Calculated properties

According to RPBE, Bi replacing Cu at the Σ5 [001](310) symmetrical tilt boundary of fcc Cu (one Bi per 0.20 nm² of grain boundary, 0 K tensile test along the boundary normal without Poisson contraction, 40-site bicrystal, smallest width 3.6 Å, boundary separation 12 Å, strain referenced to the pristine bicrystal length, tensile positive) (remark: not fully relaxed) has a normal stress under 21% tensile strain of 6.4 GPa. At the DFT (PBEsol) level, Re substituting for Mo at the Σ9 (114)[1-10] symmetric tilt grain boundary in bcc Mo (one Re atom per 0.21 nm² of boundary, pulled along its normal at 0 K with the lateral lattice held, 36-site bicrystal 4.5 Å across at its narrowest with boundaries 14 Å apart, strain counted from the clean bicrystal's length, tension positive) shows a normal stress under 14.25% tensile strain of 33.5 GPa.